* tetragonal VTaS5 (I4mm, No. 107): DFT-PBE V/N 31.9 Å³/atom
* orthorhombic AlGa2In2N5 (Imm2, No. 44), -1% equibiaxial strain in (001): DFT-PBEsol longest Al bond length in the first coordination shell 1.910 angstrom, lattice strain Δd/d0 of the (001) planes 1.155 %
* hexagonal WZrC2 (P-6m2, No. 187), -1.2% equibiaxial strain in (0001): DFT-PBE electronic DOS in a window of about ±0.2 eV centered on the Fermi energy 0.630 states/eV per atom, mean Fermi speed 3.191 10⁵ m/s
* TiSiO4 (Cmmm): SevenNet-0 (machine-learned potential) (remark: without LO-TO splitting) ω_max(Γ) 843 cm-1
* trigonal ZnCd5S5Se (P31m, No. 157): DFT-r2SCAN θD^el 225.8 K
* trigonal GaIn2Se3 (P-3m1, No. 164): PET-OMAD-S (machine-learned potential) single-crystal elastic constant C44 22.64 GPa, ν (Hill average) 0.322, longitudinal acoustic velocity (polycrystalline average) 3.435 km/s, shear sound speed (polycrystalline) 1.760 km/s, θD^el 205.6 K
* TiSiC2 (P3m1), +1% biaxial strain in the (0001) plane: DFT-r2SCAN energy relative to the unstrained structure 2.140 meV atom⁻¹, avg. in-plane stress (+ = tension) 3.266 GPa
* trigonal Al2CoTi (P3m1, No. 156): EAM (force field) (remark: doubtful: it relaxed to a cell whose proportions differ from the given one's by over 8%) arithmetic mean of the Voigt and Reuss shear moduli 33.55 GPa, E_VRH 89.42 GPa, single-crystal elastic constant C11 157.4 GPa, single-crystal elastic constant C12 81.16 GPa, single-crystal elastic constant C13 51.80 GPa, single-crystal elastic constant C33 128.9 GPa